Calculated properties

rhombohedral ordered Sc0.75Ga0.25N [R-3m, #166], +2.25% uniaxial strain along [11-20]; DFT (PBEsol); energy relative to the unstrained cell: 5.217 meV/atom; uniaxial stress, positive in tension: 6.902 GPa
monoclinic ordered Sn0.5Ge0.5S0.5Te0.5 [Cm, #8], -1% uniaxial strain along [010]; DFT (PBE); volume: 27.1 Å³/atom
tetragonal SrCoCO2 [P4/mmm, #123]; DFT (PBEsol); density of states within about 0.2 eV of the Fermi level: 0.670 states/eV per atom; spin polarisation near the Fermi level: -49.34 %; largest spin moment on one atom: 0.784 μB
tetragonal YSc2AlN4 [I4/mmm, #139]; DFT (PBEsol); calculated smallest direct gap: 0.288 eV